Simulation summary

When the reaction AlH3Cl* → AlH2Cl* + H* on Al/Co-terminated CoAl(110) is calculated with r2SCAN+rVV10//rev-vdW-DF2 (remark: the same calculation in rev-vdW-DF2 missed its lab check; the barrier may be too low, as DFT didn't follow the whole path; the slab's lower magnetic state isn't used), the activation barrier from the adsorbed reactant is 0.04 eV.
When the reaction As (adatom) + Si (top layer) → As (top layer) + Si (adatom) (an adatom's exchange into the top layer) on Si0.75Ge0.25 (001) 2x1, clean, fully strained to Si, in-plane strain −1.0% (2.36 nm² cell) is calculated with rev-vdW-DF2//r2SCAN+rVV10 (remark: not checked against measurements; a bare dimer is flat rather than buckled in some state; one random arrangement of the alloy), the reaction energy is 0.04 eV and the reaction energy (to the product, at the best site found) is -0.28 eV.
When Pt_Pd substitutional impurity in unsupported 2D penta-PdS2 is calculated with hybrid DFT (HSE06), the most stable charge with Fermi level in mid gap is 0.00 e and the only stable charge is 0.00 e.
We ran DFT (r2SCAN) on a Zn atom (bonded to 4 O; 3.08 Å from the defect) at interstitial H (charge +1; as a hydroxyl; nearest metals Ga at 2.4 Å, Ga at 2.5 Å, Zn at 2.9 Å, Zn at 3.1 Å and Ga at 3.2 Å) in InGaZnO4 in a low-density amorphous state at 5.24 g/cm³ (remark: such values missed their lab check; a learned potential made the glass) and found that its quadrupole coupling C_Q of ⁶⁷Zn is 17.4 MHz and its field-gradient asymmetry η is 0.80.
We ran PBEsol (partly with r2SCAN force constants) + T-matrix and Boltzmann transport on iridium incorporated on the silicon sublattice (Ir_{Si}) in 3C-carborundum (space group F-43m, no. 216) (charge +1, no free-carrier scattering) (remark: the same calculation in r2SCAN missed its lab check on dopants that give free carriers; the defect's scattering is probably a little low; from a small supercell, whose images affect the defect strongly) and found that its threshold defect concentration (lowering the lattice thermal conductivity at 300 K by 10%) is 1.8e+18 cm⁻³ and its threshold defect concentration (lowering the lattice thermal conductivity at 300 K by 50%) is 3.9e+19 cm⁻³.
When RuAl(110) + 16.0 H/nm² (adsorbed on the bare surface) (1.00 nm² cell) is calculated with r2SCAN+rVV10 (remark: from a provisional projection; r2SCAN+rVV10's magnetism here may be an artefact), the mean H-Ru ICOHP (added H bonded to 1 Al and 2 Ru) is -1.67 eV, the mean H-Ru bond order ICOBI (added H bonded to 1 Al and 2 Ru) is 0.24, the mean H-Al ICOHP (added H bonded to 1 Al and 2 Ru) is -2.39 eV and the mean H-Al bond order ICOBI (added H bonded to 1 Al and 2 Ru) is 0.30.
When Mg on Ga's site in free-standing monolayer GaSe is calculated with rev-vdW-DF2 (remark: such values missed their lab check), the transition level above valence band (+1/0) is 0.07 eV, the transition level below conduction band (+1/0) is 1.79 eV, the transition level relative to the vacuum level (+1/0) is -5.95 eV, the transition level above valence band (0/-1) is 0.75 eV, the transition level below conduction band (0/-1) is 1.11 eV and the transition level relative to the vacuum level (0/-1) is -5.27 eV.
When lutetium-doped wurtzite Al0.75Sc0.25N (4.17% of cation sites) (stress-free, one quasi-random Al34Sc12Lu2N48 cell) is calculated with DFT (PBEsol), the longitudinal sound speed along c at open circuit is 8.39 km/s.
When the gas-phase dissociative ionization e⁻ + Htriaz → (CH3)2CHNN + NHiPr⁺ (rearranged) + 2 e⁻ (parent molecule: 1,3-diisopropyltriazene) is calculated with r2SCAN-D4//ωB97X-D3(BJ), the thermochemical threshold energy at 0 K is 6.73 eV.
We ran rev-vdW-DF2//r2SCAN+rVV10 on the reaction Hf* + 4 Cl* + CH3SH(g) → Hf vacancy + HfCl3(SCH3)(g) + HCl(g) at a top Hf atom (originally bonded to 4 O and 3 Cl) on m-HfO2(-111) chlorinated to 9.2 Cl per nm² (1.31 nm² cell) (remark: r2SCAN+rVV10 missed its lab check on which materials etch; includes the strain of a crowded layer; may include a rearrangement of the surface) and found that its overall reaction energy per atom removed is 1.44 eV.
We ran ωB97M-V//ωB97X-D3(BJ) on gaseous (CH3)3CNCH (remark: not checked against measurements) and found that its adiabatic electron affinity is 0.61 eV.
We ran harmonic transition-state theory on RPBE//rev-vdW-DF2 on the reaction Ti(N(CH3)2)2Cl2* → Ti(N(CH3)2)2Cl* + Cl* on Si-terminated C54-TiSi2(111) (remark: the reactant is unbound in this method, so this means little) and found that its log10 of the forward rate constant in s⁻¹ (200 °C) is 3.5, its log10 of the forward rate constant in s⁻¹ (300 °C) is 5.1 and its log10 of the forward rate constant in s⁻¹ (400 °C) is 6.3.